The (001) face of ScMnSi (P4/nmm, #129) (13.3 Å film) was studied in DFT (r2SCAN), where its density of states within about 0.2 eV of the Fermi level equals 0.363 states/eV per atom, its spin polarisation near the Fermi level equals -31.21 % and its largest spin moment on one atom equals 2.298 μB.
The (11-20) face of Rb2K2BeAs2 (R-3m, #166) (11.4 Å film) was studied in DFT (r2SCAN), where its ionization potential equals 2.60 eV.